First-principles data

formula & space group & case & theory & calculated minimum direct energy gap [eV] \\
\hline
Sn2InSbTe5 & Cmc2_1 & 2D slab, N = 2 layers & HSE12s & 1.139 \\